Calculated properties

Task: estimate the MACE-MPA-0 (machine-learned potential) result for Co2PtNi3 (P3m1, trigonal).
Answer: bulk modulus 206 GPa

Task: estimate the rVV10 result for Ca6SO2Br6 (P-31m, trigonal).
Answer: bulk modulus 29 GPa

Task: estimate the PET-OMat-S (machine-learned potential) result for Cu2GeSe2Te (Imm2, orthorhombic).
Answer: bulk modulus 56 GPa

Task: estimate the DFT (LDA) result for B2 FeRh.
Answer: bulk modulus 218 GPa